crystal	case	method	remark	quadrupole coupling C_Q of ¹¹⁵In [MHz]
amorphous InGaZnO4	In atom (bonded to 5 O; 2.91 Å from the defect) at interstitial H (charge -1; as a hydroxyl; nearest metals Zn at 2.4 Å, Ga at 2.6 Å, In at 2.6 Å, In at 2.9 Å and Zn at 3.2 Å)	LAK on r²SCAN geometries	such values missed their lab check, which had only other elements; a learned potential made the glass; it may ionize in a larger cell; metals trap two of the electrons, and in HSE06 such forms are almost never as stable as charge +1; includes a lasting rearrangement of the glass	256